First-principles data

With DFT (PBEsol), we obtain for Mo6C2AsP (Amm2) (remark: doubtful: the cell and its end members may not have kept one structure) a ΔE_mix vs. Cmcm Mo3CAs and Cmcm Mo3CP of 8.342 meV per atom. With r2SCAN meta-GGA, we obtain for Li2SiGe3As6 (P1, triclinic) a mean nearest-neighbour (NN) distance of silicon for a coordination number of 4 of 2.373 Å. Calculations on Ga_Mg in Ca2MgAg4Al3 intermetallic (P-4m2, tetragonal) (1 of 4 replaced) with OFR2 (remark: doubtful: it includes the strain energy of another functional's geometry) yield a substitutional energy of -0.1 eV. Calculations on P_Se (site 4 of 4) in MoNbS2Se2 (Pm, monoclinic) (1 of 8 replaced) with rev-vdW-DF2 yield a DOS near EF (about ±0.4 eV) of 0.393 states/eV per atom. Calculations on the (100) facet of AgCuAl2S4 (silver copper aluminum sulfide) (I-42m, tetragonal) (5.3-Å-thick slab) with DFT (PBEsol) yield a γ_surf of 1.2 J/m^2. Calculations on InTi4GeN2 (P-6m2, hexagonal) with r2SCAN meta-GGA yield a volume per atom of 14 Å^3/atom. Calculations on V_Ge^× (site 1 of 2) in Ba2CuGe3 (barium copper germanide) (Fmmm, orthorhombic) (24-atom cell, μi = μi(pure element)) with PET-OMAD-S (machine-learned potential) yield an E_form of 2.0 eV. With HSE06 hybrid DFT, we obtain for Cu3CaGe4O12 (Im-3, cubic) a VRH Poisson's ratio of 0.251, a polycrystalline longitudinal sound velocity of 8.217 km/s, a S-wave velocity of the polycrystalline material of 4.736 km/s and a ΘD (elastic) of 742.6 K. Calculations on LaPtAuAl5 (Imm2) with r2SCAN meta-GGA yield an a-axis length of 4.159 Å, a unit-cell parameter b of 7.301 Å, a lattice parameter c of 9.961 Å, a ρ of 7.311 g/cm^3, a nearest-neighbor distance averaged over all atoms of 2.579 Å and a shortest interatomic contact of 2.397 Å. With HSE03, we obtain for Pb_In (site 2 of 4) in In4GaAlSb6 (indium gallium aluminum antimonide) (Pmm2, orthorhombic) (1 of 8 replaced) a DOS near EF (about ±0.4 eV) of 0.400 states/eV per atom. Calculations on Fe5Pt3 intermetallic (Cmmm, orthorhombic) with r2SCAN+rVV10 yield a DOS near EF (about ±0.4 eV) of 0.654 states/eV per atom, an electron spin polarization in an energy window around EF of -59.38 % and a largest single-site spin moment (m_max) of 3.192 Bohr magnetons. With r2SCAN meta-GGA, we obtain for Rh3Sn (I4/mmm) a DOS near EF (about ±0.2 eV) of 1.283 states/eV per atom and a mean Fermi velocity ⟨vF⟩ of 2.128 10⁵ m/s. Calculations on vanadium disulfide (Cmce, orthorhombic) with rev-vdW-DF2 yield an a-axis length of 3.167 Å, a unit-cell parameter b of 5.471 Å, a lattice parameter c of 23.29 Å, a ρ of 3.787 g/cm^3, a nearest-neighbor distance averaged over all atoms of 2.346 Å and a mean layer spacing of 5.822 Å. With r2SCAN meta-GGA, we obtain for NaAgMnTe2 (P3m1) (remark: not the ground state) an a-axis length of 4.565 Å and a lattice parameter c of 7.700 Å. Calculations on Vac_Ti^× (site 6 of 7) in VTi7C2N6 (P1, triclinic) (periodic cell with 32 atoms) with r2SCAN meta-GGA yield a DOS near EF (about ±0.4 eV) of 0.374 states/eV per atom. With GAM, we obtain for Ga3N2P (10-10) (P31m, trigonal) (15.3-Å-thick slab) an electron affinity of 4.3 eV. Calculations on Lu4Co2Sn5 intermetallic (C2/m, monoclinic) with DFT-LDA (remark: doubtful: it includes the strain energy of another functional's geometry) yield a heat of formation of -0.6 eV atom⁻¹. With HSE06 hybrid DFT, we obtain for V_O^× (next to 1 Hf, 1 Ti and 1 W) in Hf2WTiO8 (hafnium tungsten titanium oxide) (C2, monoclinic) (36-atom cell, μi = μi(pure element)) (remark: doubtful: it includes the strain energy of another functional's geometry) an E_form of 5.1 eV. Calculations on B_C (3-fold site) in Y2Cr2C3 (yttrium chromium carbide) (C2/m, monoclinic) (1 of 12 replaced) with DFT-LDA (remark: doubtful: it includes the strain energy of another functional's geometry) yield a substitutional energy of 0.4 eV. With r2SCAN meta-GGA, we obtain for the (110) surface of NbRh (Pmma) (5.1 Å film) a γ_surf of 2.6 J/m^2. With r2SCAN+D3(BJ), we obtain for Zr4N4AtI3 (Fmm2, orthorhombic) a volume per atom of 25 Å^3/atom. Calculations on the (100) facet of MnGe2 (manganese germanide) (I4/mcm, tetragonal) (11.7-Å-thick slab) with optB86b-vdW yield a magnetic moment of 0.8 μB per atom. With DFT (PBEsol), we obtain for HgAs2 (mercury arsenide) (P-3m1, trigonal) a volume per atom of 22 Å^3/atom. With HSE06 hybrid DFT, we obtain for GeSiC (100) (I-4m2, tetragonal) (5.0-Å-thick slab) a theoretical energy gap of 0.0 eV. Calculations on SnGe2Si5 (P-42m) with r2SCAN-L yield a heat of formation of 0.1 eV atom⁻¹. Calculations on the (100) surface of Cu5Al2Si (I4/mmm) (5.6 Å film) with r2SCAN meta-GGA yield a γ_surf of 1.4 J/m^2. Calculations on Y5Pd4Ga intermetallic (P4/mmm, tetragonal) with r2SCAN meta-GGA yield a volume per atom of 22 Å^3/atom. With MACE-MPA-0 (machine-learned potential), we obtain for Cl substituting for O (site 3 of 3) in LiRuPb2O6 (P21/c) (1 in 24) a substitutional energy of 0.6 eV. With HSE06 hybrid DFT, we obtain for NiV2O6 (C2/c) a shortest interatomic contact of 1.625 Å. With r2SCAN meta-GGA, we obtain for Fr2LuAgBr6 (francium lutetium silver bromide) (Fm-3m, cubic) an a-axis length of 11.22 Å. With DFT-LDA, we obtain for Cd6SSe5 (010) (Cmmm, orthorhombic) (16.8-Å-thick slab) (remark: doubtful: it includes the strain energy of another functional's geometry) a γ_surf of 0.4 J/m^2. With SOGGA, we obtain for W_U in Ba2UMnO6 (barium uranium manganese oxide) (Fm-3m, cubic) (1 of 4 replaced) a substitutional energy of 3.1 eV.